DFT results

Y2Zr2N3(001) (C2/m, no. 12)
functional: DFT-r2SCAN
surface energy σ: 1.8 J/m^2

Ca3Ir4Si4 (I-43m, no. 217)
functional: DFT-r2SCAN
modulus of rigidity: 60 GPa
Young's modulus: 157 GPa

ZrGa2(010) (Cmmm, no. 65)
functional: RPBE
RPBE molecular adsorption energy of N2: -0.43 eV

Ag5BiO4 (P2_1/c, no. 14)
functional: DFT-HSE06
magnetization M: 0.0 μB/atom